Computed values

According to r2SCAN meta-GGA, C2InSnY4 (P-6m2) has a cell volume per atom of 22.8 Å3/atom. At the DFT (PBEsol) level, AsS5Sc4Y2 (P1) shows a cell volume per atom of 18.7 Å3/atom. According to DFT (PBEsol), CdMg2S3 (Cm) has a cell volume per atom of 23.3 Å3/atom. At the r2SCAN meta-GGA level, LiS2Y (I4_1/amd) shows a cell volume per atom of 20.6 Å3/atom.